Within r2SCAN meta-GGA, the Ba12Cl5F19 (10-10) surface [P-62m] (Cl termination above Ba, from the bulk band edges) is found to have a CBM depth below vacuum of 0.38 eV.
Within r2SCAN meta-GGA, the (101) surface plane of Pt-Au-Al compound Pt2AuAl [P4/mmm] (Au termination above Pt) is found to have an electron work function of 5.18 eV.
A small hole polaron in ordered MgSn0.5Ge0.5N2 [Pmn2_1] was studied in r2SCAN meta-GGA, where its energy gain of the trapped state over the delocalized state equals 0.19 eV, its energy level above the valence band maximum equals 0.63 eV and its lattice deformation energy equals 0.44 eV.
Within r²SCAN with HSE06 band edges, F on S's site in Co3InSnS2 [R-3m] (in the growth that favours it most) (remark: further charges may be stable) is found to have an energy of formation for net charge +1 with the electron chemical potential at the VBM of 1.40 eV.
the Ag2MnGeS4 (110) surface [I-4] (a half layer of AgMn termination above S, from the bulk band edges) was studied in HSE06 hybrid DFT, where its ionisation energy equals 6.88 eV.
The (110) surface of Rb2WCl6 [C2/m] (ending in RbCl3 over W) was studied in r²SCAN+U+rVV10, where its outward relaxation of surface Cl atoms relative to the slab center equals 0.03 Å and its outward relaxation of surface Rb atoms relative to the slab center equals -0.18 Å.
Within r²SCAN+rVV10, the (10-1) surface plane of barium titanium sulfide (Ba2TiS4) [P2_1/m] (Ba termination above S) is found to have an isotropic part of the surface stress tensor (positive for tension) of 0.1 N/m.
Antisite Mg on the Ba sublattice (MgBa) in barium magnesium oxide (BaMgO2) [Cmcm] was studied in r²SCAN with HSE06 band edges, where its zero-phonon line (ZPL) for electron capture at q = +1 equals 3.98 eV, its lattice relaxation energy for electron capture by the +1 charge state equals 0.89 eV, its average phonon energy for electron capture in charge state +1 equals 48 meV, its lower limit of the Huang-Rhys parameter for electron capture at q = +1 equals 18.4, its classical barrier for nonradiative electron capture in the +1 charge state equals 2.69 eV and its luminescence peak if a centre of charge +1 captures an electron radiatively equals 3.09 eV.